{"formula": "BaAuAlH6", "sg": "F-43m", "xc": "PBEsol", "density of electronic states g(E) within roughly 0.2 eV on either side of the Fermi level [states/eV per atom]": 0.130}
{"formula": "trigonal Ga2Al2NSb3", "sg": "#156", "xc": "LDA", "computed band gap [eV]": 0.00}
{"formula": "MoAu4", "sg": "I4/mmm", "xc": "PBEsol+DMFT", "maximum PM-phase persistent d-shell moment [μB]": 0.208, "largest instantaneous d-shell moment m_inst [μB]": 1.825, "mass enhancement factor": 1.119}
{"formula": "trigonal CsCrSO6", "sg": "#149", "xc": "PET-OMat-S (machine-learned potential)", "average volume per atom [A^3/atom]": 15.1}
{"formula": "cubic Ba2WInO6", "sg": "#225", "xc": "LDA", "E_form [eV atom⁻¹]": -2.69}
{"formula": "tetragonal ScTiCu4In2", "sg": "#107", "xc": "r2SCAN", "average volume per atom [A^3/atom]": 16.0}
{"formula": "monoclinic Y6As5S", "sg": "#12", "case": "+2% biaxial strain in the (001) plane", "xc": "r2SCAN", "density of electronic states g(E) within roughly 0.4 eV on either side of the Fermi level [states/eV per atom]": 0.168, "elastic strain energy [meV per atom]": 9.141, "mean biaxial stress (tension positive) [GPa]": 3.022}
{"formula": "cubic ZrNi4Sb", "sg": "#216", "xc": "PBEsol", "density of electronic states g(E) within roughly 0.2 eV on either side of the Fermi level [states/eV per atom]": 0.632, "spin polarization around the Fermi energy [%]": -31.80, "maximum spin magnetic moment on a single atom [μB]": 0.255}
{"formula": "hexagonal Ta2VMn3", "sg": "#194", "xc": "MACE-MPA-0 (machine-learned potential)", "average volume per atom [A^3/atom]": 13.6}
{"formula": "monoclinic MnAu6Cd", "sg": "#12", "xc": "MACE-MPA-0 (machine-learned potential)", "G_VRH [GPa]": 25.60, "aggregate Young's modulus Y (VRH) [GPa]": 71.58, "VRH Poisson's ratio": 0.398, "polycrystalline P-wave velocity [km/s]": 3.116, "shear sound speed (polycrystalline) [km/s]": 1.284, "Debye temperature Θ_D from the average sound velocity [K]": 165.0}
{"formula": "orthorhombic dimolybdenum carbide", "xc": "r2SCAN", "largest C–ligand distance in the first coordination shell [Å]": 2.128}
{"formula": "Ba4CuAuSi6", "sg": "Fmm2", "xc": "HSE06", "computed band gap [eV]": 0.00}